Calculated properties

crystal; system; theory; remark; harmonic vibrational frequency [cm-1]
α-cristobalite SiO2(101) with 4.9 single silanols per nm²; loss peak (mostly the O-H stretch of hydrogen-bonded OH bonded to Si) in the infrared difference spectrum (after less before, reacting groups only, field normal to the surface, 20 cm-1 line width) of the step O-MoCl4* + H2O → O-MoCl3(OH)* + HCl (earlier: MoCl5 binds at O-H and loses Cl as HCl), 1.6 nm² cell; r²SCAN+rVV10; "such values missed their lab check in r2SCAN+rVV10; the product may have lower forms"; 3633